Computed values

bare Ir(111), band of the antisymmetric C-H stretch of CH3 bonded to Ir (2 modes per cell) at the reacting site after the step SiMe3* → SiMe2* + Me* (earlier: SiMe3(NMe2) dissociates at its bond to NMe2), 1.0 nm² cell by PBEsol (remark: the product may have lower forms) => average length of the stretching bonds 1.102 Å
hydroxylated α-cristobalite SiO₂(101) (single silanols, 4.9 OH/nm²), band of the symmetric N-C stretch of CH3 bonded to N (one mode per cell) at the reacting site after the step O-Hf(C5H5)(NMe2)2* → O-HfH(C5H5)(NMe2)* + MeN=CH2 (earlier: HfCp(NMe2)3 binds at O-H and loses NMe2 as HNMe2), in-plane cell area of 1.6 nm² by PBEsol (remark: the product may have lower forms) => average length of the stretching bonds 1.451 Å
bare Ru(0001), band of the antisymmetric Ti-Cl stretch of Cl bonded to Ru and Ti (one mode per cell) at the reacting site before the step TiCl2* → TiCl* + Cl* (earlier: TiCl4 dissociates at its bond to Cl, then the fragment gives Cl to the face), 1.0 nm² cell by PBEsol => average length of the stretching bonds 2.319 Å
hydroxylated MgO(111) with 13.1 bridging OH groups per nm², band of the O-H stretch of weakly hydrogen-bonded OH bonded to Hf and three Mg (the higher in wavenumber of 2 such; one mode per cell) at the reacting site after the step O-H* + Hf(NMe2)4 → O-Hf(NMe2)3* + HNMe2, in-plane cell area of 0.9 nm² by rev-vdW-DF2 (remark: the product may have lower forms) => average length of the stretching bonds 0.973 Å